DFT results

## MnFe4Si3 [Amm2], (100) surface
the study of adsorption in BEEF-vdW (on RPBE's structures) results
spread of the adsorption energy of COOH over BEEF-vdW's ensemble: 0.20 eV
spread of the adsorption energy of COOH less that of HCOO over BEEF-vdW's ensemble: 0.22 eV
spread of the adsorption energy of HCOO over BEEF-vdW's ensemble: 0.27 eV